{"formula": "Sc6InN7", "sg": "R-3m, #166", "case": "+2.25% strain along the [11-20] axis, no transverse cell relaxation", "xc": "PBE", "remark": "doubtful: the gap is so narrow that the bands may be inverted", "harmonic average of the effective mass of holes over crystal directions [mₑ]": 0.403}
{"formula": "PdP6H12O4", "sg": "C2/m", "xc": "rev-vdW-DF2", "density of states N(E) averaged over approximately EF ± 0.4 eV [states/eV per atom]": 0.163}
{"formula": "BaSr2MgGe2O8", "sg": "P-3m1, #164", "xc": "PBE", "elastic modulus C33 [GPa]": 233.7, "elastic modulus C44 [GPa]": 43.27, "VRH Poisson's ratio": 0.257, "aggregate compressional wave velocity VP [km/s]": 5.577, "shear sound speed (polycrystalline) [km/s]": 3.188, "ΘD (elastic) [K]": 433.8}
{"formula": "1T-SnSSe", "xc": "r2SCAN+D3(BJ)", "average electronic part of the relative permittivity": 8.862}